DFT results

- RuAsTe (P2₁/c): r2SCAN meta-GGA density 8.43 g/cm3, cohesive energy (E_coh) 4.29 eV per atom [expt.: density 8.58 g/cm³ (arsenopyrite type, 298 K, X-ray density)]
- Bi₃Ca₂BaCs₃ (Pmmn): r2SCAN+rVV10 density 4.82 g/cm3, energy above the lowest-energy combination of other phases 36 meV/atom, cohesive energy (E_coh) 2.74 eV per atom
- ReTiK₂O₆ (Fm3̄m): DFT (PBE) density 5.60 g/cm3, energy above the lowest-energy combination of other phases 84 meV/atom, cohesive energy (E_coh) 5.52 eV per atom, electronic DOS g(E_F) 0.20 per eV per atom
- Pt₃Eu₃Si₂P (P6̄2m): r2SCAN+rVV10 density 9.93 g/cm3, energy above the lowest-energy combination of other phases 59 meV/atom, cohesive energy (E_coh) 5.45 eV per atom, electronic DOS g(E_F) 0.92 per eV per atom
- AuNa₂CsO₂ (Pnnm): r2SCAN meta-GGA density 5.67 g/cm3, energy above the lowest-energy combination of other phases -2 meV/atom, cohesive energy (E_coh) 3.17 eV per atom
- CoKIO₆ (C222₁): r2SCAN+U density 4.10 g/cm3, energy above the lowest-energy combination of other phases 18 meV/atom
- dinickel trioxide (C2/m): r2SCAN+U density 5.87 g/cm3, electronic DOS g(E_F) 0.27 per eV per atom [expt.: Ni2O3 (phase not stated): density 4.83 g/cm³]
- USbS (P4/nmm): r2SCAN+rVV10 density 8.93 g/cm3, energy above the lowest-energy combination of other phases -53 meV/atom, cohesive energy (E_coh) 5.24 eV per atom, electronic DOS g(E_F) 0.54 per eV per atom
- SrB₂O₈H₈ (P4/nnc): r2SCAN+rVV10 density 2.33 g/cm3, energy above the lowest-energy combination of other phases 88 meV/atom, cohesive energy (E_coh) 4.64 eV per atom [expt.: Sr(B(OH)4)2 (monoclinic): density 2.62 g/cm³ (X-ray density, X-ray diffraction)]
- cubic Rb3Bi (Fm-3m): r2SCAN+rVV10 density 4.40 g/cm3, energy above the lowest-energy combination of other phases -100 meV/atom, cohesive energy (E_coh) 1.74 eV per atom [expt.: density 4.27 g/cm³ (cubic, X-ray density)]
- CoFeHTeO6 (Pc): r2SCAN+U density 5.59 g/cm3
- ReVBr₂Cl₄ (C2): r2SCAN+U+rVV10 density 4.55 g/cm3, energy above the lowest-energy combination of other phases 29 meV/atom